Computed values

[RPBE at r2SCAN's lattice] baddeleyite (ZrO₂), complex of a C atom occupying an O lattice site and an Y atom occupying a Zr lattice site, net charge +2, oxygen site of coordination number 3, defect symmetry C1: interatomic distance d_C–O from the defect C, averaged over 2 adjacent O atoms = 1.396 Å
[HSE] 4H-SiC, complex of a Si antisite on the C site and a H interstitial defect, C(h) site, total magnetization 1 μ_B (q = 0) and 0 μ_B (q = -1), metastable structure at q = -1 (remark: one charge is never the lowest (negative U)): mass-weighted displacement ΔQ between charge states 0 and -1 = 1.18 amu^½ Å, maximum atomic displacement between charge states 0 and -1 = 0.46 Å
[rev-vdW-DF2//r2SCAN+rVV10] adsorbate-free InAs(001)-β2(2×4), reaction GaCH3(g) → GaCH3* (adsorption of a growth species), 2.96 nm² slab cell (remark: not checked against measurements): adsorption energy Ead (more negative means stronger binding) = -1.56 eV
[r2SCAN+rVV10] Sn_6/1T-HfS₂ (monolayer), energetically best mounded or standing shape: r_min(Sn-Sn) within the cluster = 2.89 Å, min. distance to a surface sulfur atom = 3.31 Å, net Bader charge of the cluster = 0.22 e, ms of the cluster (Hirshfeld, net) = 0.0 μ_B, cluster/support interaction energy with the isolated cluster kept at its adsorbed geometry (positive for attraction) = 0.63 eV